Simulation summary

With HSE06-D3//r²SCAN+rVV10, we obtain for SiMe3(NMe2) adsorbed on diamond(100)-(2×1), with one H on each dimer atom (molecular adsorption, coverage 0.99 nm⁻²) (remark: not checked against measurements) a ΔE<sub>ads</sub> (negative means binding) of -0.55 eV.

With r²SCAN+rVV10, we obtain for PH3 adsorbed on TiN(111), with a full layer of O in the places of the next N (coverage 1.08 per nm², intact) (remark: not checked against measurements; an idealized termination) a ΔE<sub>ads</sub> (negative means binding) of -0.19 eV.

Calculations on the Si-terminated C54-TiSi<sub>2</sub>(111) surface with adsorbed cyclo[CH(SiCl<sub>3</sub>)CHCHCHCH] with optB88-vdW//rev-vdW-DF2 (remark: the same calculation in rev-vdW-DF2 missed its lab check) yield a binding energy to the surface (negative if bound) of -0.90 eV and a ΔE<sub>form</sub> (ref. HCl(g), SiH<sub>4</sub>(g), CH<sub>4</sub>(g), H<sub>2</sub>(g)) of 2.42 eV.

With ωB97M-V//r²SCAN+rVV10, we obtain for InCp adsorbed on hydroxylated α-Al2O3(0001), with 15.3 bridging OH per nm² (molecular adsorption, coverage 0.73 nm⁻²) (remark: not checked against measurements) a ΔE<sub>ads</sub> (negative means binding) of -0.61 eV.

Calculations on H<sub>2</sub>S on a (2×2)-O overlayer at fcc hollows on Ir(111), θ_O = 1/4 ML (molecular adsorption, coverage 0.98 nm⁻²) with r²SCAN+rVV10 (remark: not checked against measurements) yield a ΔE<sub>ads</sub> (negative means binding) of -1.51 eV.

With vdW-DF2, we obtain for HfCp(NMe2)3 adsorbed on bare θ-TaN(0001), ending in Ta (molecular adsorption, coverage 1.12 nm⁻²) (remark: the same calculation in r2SCAN+rVV10 missed its lab check; the surface is metastable, as it has a lower form) a ΔE<sub>ads</sub> (negative means binding) of -1.57 eV.

Calculations on CO(ads) on O-precovered Ru(10-15) with an O areal density of 14.8 × 10^14 cm⁻² (simulation cell of 1.35 nm² in the surface plane) with rev-vdW-DF2 (remark: this method missed its lab check on clean surfaces; the search may have missed a lower arrangement of the layer) yield a binding energy to the surface (negative if bound) of -1.23 eV and an adsorption energy relative to that on the clean surface (positive = destabilized) of 0.94 eV.

Calculations on (CH<sub>3</sub>)<sub>3</sub>CNH<sub>2</sub>* on Si-terminated t-MoSi<sub>2</sub>(112) with RPBE//rev-vdW-DF2 (remark: the same calculation in rev-vdW-DF2 missed its lab check) yield a binding energy to the surface (negative if bound) of -0.55 eV and an energy of formation from CH<sub>4</sub>(g), NH<sub>3</sub>(g) and H<sub>2</sub>(g) of 2.78 eV.